First-principles data

With HSE06 ΔSCF on r²SCAN geometries, we obtain for an O atom (neighbours Ga at 1.84 Å (which has 4 O), Ga at 1.87 Å (4 O), Zn at 2.00 Å (4 O), In at 2.34 Å (5 O)) in amorphous In-Ga-Zn oxide (In:Ga:Zn = 1:4:1) (defect-free, quenched sample 5) (remark: not checked against measurements; a learned potential made the glass) an O 1s core-level binding energy shift relative to the O average in the defect-free film of 0.98 eV.
Calculations on an O atom (bonded to 4 In; 2.68 Å from the defect) at interstitial H (charge +1; as a hydroxyl; nearest metals In at 2.6 Å, In at 2.8 Å, In at 2.9 Å, In at 2.9 Å and In at 3.1 Å) in amorphous In-Zn oxide (In:Zn = 5:1) with HSE06 on r²SCAN geometries (remark: such values missed their lab check; a learned potential made the glass) yield a ¹⁷O quadrupolar coupling constant C_Q of 3.28 MHz.
With DFT-HSE06, we obtain for the Mg_C-O_C associate in C (carbon) (#227) (charge -1, spin 1/2, about Cs symmetry, nucleus: C with 4 C at 1.53 to 1.55 Å, 2.32 Å from the atom with the most spin, mean of 2 alike) a principal ¹³C hyperfine coupling constant of smallest magnitude of 39.0 MHz, an intermediate-magnitude principal value of the ¹³C hyperfine tensor of 39.3 MHz, a largest-magnitude principal value of the ¹³C hyperfine tensor of 53.9 MHz and a core-polarization contribution to the ¹³C isotropic hyperfine coupling constant of -4.11 MHz.
Calculations on the fifth transition state in the aqueous cleavage of the Si-N bond of Si(NHSiH3)2(NH2)-NHSiH3 (a cluster model of silicon nitride) by water (helped by NH3) (3 further explicit waters, etchant at 1 mol/L, associative path; at this point: Si-N breaks) with B3LYP-D4/C-PCM yield a Si–N(leaving group) distance of 2.375 Å and a magnitude of the unstable-mode frequency of 140 1/cm.
With DFT-HSE06, we obtain for the C_Al-Mg_Al associate in corundum (alumina) (charge +1, spin 1/2, about C1 symmetry, nucleus: Al with 6 O at 1.82 to 1.99 Å, 1.82 Å from the atom with the most spin) a ²⁷Al nuclear quadrupole coupling constant (NQCC) of -3.42 MHz, a η of 0.79, a net spin within the atom's Voronoi cell of -0.007 electrons, a site-projected net spin of s character (PAW sphere) of -0.003 electrons, a l = 1 component of the spin population in the atom's PAW sphere of -0.006 electrons and a d contribution to the site's PAW-sphere spin magnetisation of -0.001 electrons.
With HISS, we obtain for In on As's site near the interface of HfO2 on In-terminated InAs(001) (8.2 Å into the InAs from interface 1, the upper cation-terminated (001) face of InAs against HfO2, at a site bonded to 4 In) (remark: one site in one model; not converged with the cell's size; the same calculation in HSE06 missed its lab check) a defect transition level (+2/+1) above E_V of InAs of 0.05 eV.
With DD-RSH-CAM, we obtain for Pb_In in w-indium nitride a minimum Pb–N interatomic distance in charge state +1 of 2.17 Å and a displacement of Pb from the lattice site in charge state +1 of 0.01 Å.
With r²SCAN+rVV10, we obtain for acetic acid adsorbed on bare Si(111), with adatoms and rest atoms (2×2) (molecular adsorption, coverage 0.65 nm⁻²) (remark: at best metastable, as a reacted form is lower in r2SCAN+rVV10; a bond of the surface opens) a change in vacuum level on adsorption of -0.34 eV.
Calculations on a Zn atom (bonded to 4 O; 3.85 Å from the defect) at an O vacancy (charge +2; the missing O was bonded to 1 Ga and 2 Zn; nearest metals Zn at 2.1 Å, Zn at 2.1 Å, Ga at 2.5 Å, Zn at 2.9 Å and Zn at 3.3 Å) in a-Ga-Zn-O (cation ratio Ga:Zn = 1:2) with DFT-r2SCAN (remark: not checked against measurements; a learned potential made the glass; includes a lasting rearrangement of the glass; without the cell's charged background, about 0.2 eV higher per unit of positive charge; with the core hole its sign may differ) yield an initial-state contribution to the Zn 1s binding energy shift from the average over Zn atoms in the defect-free film of -0.07 eV and a Zn 1s binding energy shift without final-state effects, relative to the same atom in the absence of the defect of 0.17 eV.
Calculations on the band of the bend of CH bonded to two C and Ru (mixed with the C-C stretch of CH bonded to two C and Ru; the 3rd highest in wavenumber of 5 such; 5 modes per cell) at the reacting site after the step Ru(EtCp)2 → C14H17Ru* + H* (Ru(EtCp)2 dissociates at a C-H bond of an ethyl's CH3) on pristine Ir(111) slab (1.0 nm² per periodic cell) with rev-vdW-DF2 (remark: such values missed their lab check in r2SCAN+rVV10; the product may have lower forms) yield a harmonic freq. (intensity-weighted avg.) of 1027 1/cm.
With HSE06 ΔSCF on r²SCAN+rVV10 geometries, we obtain for an N atom (bonded to 2 C and Hf; one of 3 alike) of intact adsorbed Hf(NMe2)4 on AlN(10-10), with one F on each top Al and one H on each top N (adsorbate coverage of 1.08 per nm²) (remark: its lab check passed, but had no case like this) a N 1s BE (vs. E_vac of the adsorbate-free surface, one-point calibration to experiment) of 403.64 eV and a ΔBE(N 1s) vs. the substrate peak of 0.07 eV.
With harmonic transition-state theory on rev-vdW-DF2, we obtain for the reaction NiCp(NO)* → Ni(cyclo[CCHCHCHCH])(NO)* + H* on Si-terminated NiSi2(111) precovered with 5.2 CH3 per nm² (slab cell with a surface area of 1.15 nm²) (remark: this method missed its lab check on clean surfaces' barriers; may be too fast, as any rise to the separated fragments isn't counted) a lg(k_fwd/s⁻¹) at 200 °C of 0.6, a lg(k_fwd/s⁻¹) at 300 °C of 3.1, a lg(k_fwd/s⁻¹) at 400 °C of 4.9 and a log10 of the probability of reaction per impinging gas molecule at 300 °C, provided the layer does not block it of -6.1.
With RPBE on r²SCAN geometries, we obtain for vanadium diffusion via vacancies in IrO2 (iridium oxide) (#136) (replacing iridium, with an iridium-site vacancy as its partner) (remark: not checked against measurements) an impurity–vacancy binding energy (positive if attractive) of 0.95 eV.
With HSE06 ΔSCF on r²SCAN+rVV10 geometries, we obtain for an O atom (in C8H24N4O3Ta; bonded to H and O) of the adsorbed product of the step O-Ta(NMe2)4* + O3 → O-Ta(NMe2)3(NMeCH2-OOOH)* (earlier: Ta(NMe2)5 binds at O-H and loses NMe2 as HNMe2) on (101) face of alpha-cristobalite SiO2 carrying 4.9 hydroxyls per square nanometre as single silanols (adsorbate coverage of 0.61 per nm²) (remark: its lab check passed, but had no case like this; the product may have lower forms; less sure, as electrons probably drifted into a level that the hole pulls down) an O 1s BE (vs. E_vac of the adsorbate-free surface, one-point calibration to experiment) of 539.62 eV and a ΔBE(O 1s) vs. the substrate peak of 1.67 eV.
Calculations on gaseous HfO(OH)2 (name: dihydroxooxohafnium) with binary-encounter-Bethe (BEB) theory on G0W0 levels//ωB97X-D3(BJ) (remark: not checked against measurements) yield a total electron impact ionisation cross-section at 100 eV of 10.6 Å², a total electron impact ionisation cross-section at 200 eV of 8.89 Å², a total electron impact ionisation cross-section at 500 eV of 5.47 Å² and a total electron impact ionisation cross-section at 1000 eV of 3.38 Å².
With rev-vdW-DF2, we obtain for the band of the Zr-O stretch of O bonded to two Zn and Zr (one mode per cell) at the reacting site before the step O-ZrCl3* + H2O → O-ZrCl2(OH)* + HCl (earlier: ZrCl4 binds at O-H and loses Cl as HCl) on amorphous InGaZnO4 with 6.9 OH per nm² (1.2 nm² cell) (remark: one small patch, and a learned potential made the glass; other bonds also changed, which the equation doesn't show) a mean bond distance of the stretching bonds of 1.936 Å.
With ωB97X-D3(BJ), we obtain for the vapor-phase conversion of W(CH3)6 to W(N(CH3)2)(CH3)5 by ligand exchange with SiH3N(CH3)2 (byproduct SiH3CH3) a distance between the newly bonded Si and C atoms in the second product of 1.87 Å, a second-product Mayer bond order for the newly created Si–C bond of 1.10 and a Si Hirshfeld charge (product 2) of 0.31 e.
Calculations on amorphous Ti54Al36O10 (a-Ti54Al36O10) (prepared by the melt-quenching technique) with r²SCAN on PBEsol geometries (remark: a learned potential made the glass) yield a N(E_F) of 0.76 states/(eV atom).
Calculations on an In atom (bonded to 6 O; 3.28 Å from the defect) at an O vacancy with one H 3.5 Å away (charge -1; as H on metal; the missing O was bonded to 2 In and 1 Ga; the metals nearest to the vacant site are In at 1.7 Å, In at 1.8 Å, In at 2.1 Å, In at 3.0 Å and In at 3.6 Å) in amorphous oxide with a metal composition of In:Ga:Zn = 4:1:1 with LAK on r²SCAN geometries (remark: such values missed their lab check, which had only other elements; a learned potential made the glass; it may ionize in a larger cell; metals trap two of the electrons, and in HSE06 such forms are almost never as stable as charge +1; the sign means little, as η is near 1) yield a QCC C_Q for In-115 of 215 MHz.
With r²SCAN+rVV10, we obtain for the band of the antisymmetric deformation of CH3 bonded to Si (6 modes per cell) at the reacting site after the step O-H* + SiMe3(NMe2) → O-SiMe3* + HNMe2 on GaAs(110) slab with a single H adsorbed on every top-layer As and a single OH on every top-layer Ga (1.4 nm² per periodic cell) (remark: the product may have lower forms) a harmonic freq. (intensity-weighted avg.) of 1452 1/cm and a harmonic frequency ω of the deuterated analog (D for H) of 1047 1/cm.
Calculations on a C atom (in C4F3; bonded to 2 C, and to La of the surface) of reacted hexafluorobutadiene (split into 3 × F (on La) and C4F3 (on La and O)) on clean hexagonal La2O3(0001) (adsorbate coverage of 0.83 per nm²) with r²SCAN on r²SCAN+rVV10 geometries (remark: other products may be lower) yield an initial-state Bader charge of C (no core hole) of 0.18 e.
Calculations on C on O's site next to Sc on Zr's site in monoclinic ZrO2 (P21/c) (charge 0, spin 1/2, on the O site with 3 Zr at a mean 2.09 Å, about C1 symmetry, nucleus: C with 1 O at 1.41 Å, 3 Zr at 2.22 to 2.81 Å and 1 Sc at 2.30 Å, part of the defect and with the most spin) with PBEsol on HSE06 geometries (remark: this charge is never the stable one) yield an A_iso(¹³C) of 52.1 MHz, an axial component b of the carbon-13 hyperfine tensor (A∥ = a + 2b) of 52.2 MHz and a net spin within the atom's Voronoi cell of 0.572 electrons.
With CCSD(T)//ωB97X-D3(BJ), we obtain for the gas-phase dissociative ionization e⁻ + Si(NMe2)2(OH) → Si(NMe2)(OH)⁺ + NMe2 + 2 e⁻ (remark: not checked against measurements) a thermodynamic energy threshold E_thr at 0 K of 10.17 eV.
With DFT-r2SCAN, we obtain for Ru_i in TiSi2 (titanium disilicide) (#63) a QTAIM atomic charge q(Ru) of -2.79 e, an atomic magnetic moment of ruthenium of 0 Bohr magnetons, a relaxation volume ΔV_rel of 25.2 Å3, a shortest Ru-Si interatomic distance of 2.20 Å and a shortest Ru-Ti interatomic distance of 2.79 Å.